DFT results

Task: estimate the PBE0-D3(BJ) on r²SCAN+rVV10 geometries result for one HCl molecule in SiO₂ in non-crystalline form (in the ring of 7 Si and 7 O forming one cell's limiting constriction, whose centre lies 2.1 Å from the nearest atom of the undistorted network, shortest contact 2.06 Å for H···O) (remark: not checked against measurements; a learned potential made the glass).
Answer: permeation barrier (highest point on the lowest-barrier path through the glass, relative to the free gas) 1.09 eV and E_TS − E_min for diffusion (TS: highest point of the easiest path through the glass, min: lowest-energy site) 1.48 eV

Task: estimate the PBE0-D3(BJ) on r²SCAN+rVV10 geometries result for one Kr atom in organosilicate glass (SiCOH) with two methyl groups to three Si (modelled as Si27C18O45H54) (at one cell's bottleneck, centred 1.78 Å from the nearest atom of the undisturbed glass, closest contact Kr to H 2.72 Å) (remark: not checked against measurements; the glass is a bond-switching model; one of the path's saddles is unconfirmed, so the barrier may be too low).
Answer: permeation barrier (highest point on the lowest-barrier path through the glass, relative to the free gas) 0.27 eV and E_TS − E_min for diffusion (TS: highest point of the easiest path through the glass, min: lowest-energy site) 0.52 eV